Crystal	Space group	Functional	Separation of the two highest valence bands in the VBM spin channel [eV]
Sr2LaCu3O6	P4/mmm	r2SCAN	0.00
Sr3InCrO6	R-3c	r2SCAN+U	0.00
K2TlUBr8	P2/m	r2SCAN+U	0.17
AgCrO4	P21/c	r2SCAN	0.00